First-principles data

- α-cristobalite SiO2(101) with 4.9 single silanols per nm², band of the Si-O stretch of O bonded to Ru and Si (one mode per cell) at the reacting site before the step O-Ru(EtCp)* + N2H4 → O-Ru(NHNH2)* + EtCpH (earlier: Ru(EtCp)(dmpd) binds at O-H and loses dmpd as Hdmpd; dmpd = 2,4-dimethylpentadienyl), 1.6 nm² cell: GGA-PBEsol (remark: another conformer than in r2SCAN+rVV10) average bond length for the stretching mode 1.603 Å
- clean ($\bar{1}$11) facet of m-HfO$_2$, band of the antisymmetric Hf-O stretch of O bonded to two Hf (one mode per cell) at the reacting site after the step HfCl3* → HfCl2* + Cl* (earlier: HfCl4 dissociates at its bond to Cl), simulation cell of 1.3 nm²: GGA-PBEsol (remark: the product may have lower forms) average bond length for the stretching mode 1.939 Å
- β-Si$_3$N$_4$(0001) with NH$_2$ and NH coverages of 6.0 and 6.0 nm⁻², band of the Si-N stretch of NH2 bonded to Si (mixed with the motion of the slab's own bonds; 6 modes per cell) at the reacting site before the step N-MoF5* + NH3 → N-MoF4(NH2)* + HF (earlier: MoF6 binds at N-H and loses F as HF; one surface proton had also moved), simulation cell of 1.5 nm²: GGA-PBEsol average bond length for the stretching mode 1.720 Å
- Ru(0001) (clean), band of the antisymmetric In-C stretch of CH3 bonded to In (one mode per cell) at the reacting site after the step InMe3 → InMe2* + Me*, simulation cell of 1.0 nm²: rev-vdW-DF2 (remark: the product may have lower forms) average bond length for the stretching mode 2.206 Å